Simulation summary

Crystal  System  Theory  Remark  Initial-state energy relative to the isolated neutral dangling bond and gas-phase H₂ [eV]  TS energy referenced to the separated reactants, neutral dangling bond and gas-phase H₂ [eV]  Energy of the reaction-path end point relative to the neutral dangling bond and H₂ at infinite separation [eV]  Reaction energy referenced to isolated reactants, with the products fully separated [eV]
dangling bond of Si3≡C• type near the SiO₂ interface with both polar faces of 4H-SiC (model 2)  0.8 Å into the 4H-SiC from interface 2, the C face, (000-1), of 4H-SiC against SiO2, total charge 0, reaction: C• + H2 → C-H + H  r²SCAN+rVV10  one path at one site in one model; the same calculation in HSE06 missed its lab check  0.82  0.85  0.63  0.30